{"compound": "orthorhombic CS₂", "space_group": "Cmce", "system": "at p = 2 GPa", "method": "rVV10", "H − H(P42/mnm) [meV per atom]": -25.04}
{"compound": "cubic CSe₂", "space_group": "Pa-3", "system": "at p = 2 GPa", "method": "r2SCAN+rVV10", "remark": "doubtful: it includes the strain energy of another functional's geometry", "H − H(P42/mnm) [meV per atom]": -18.50}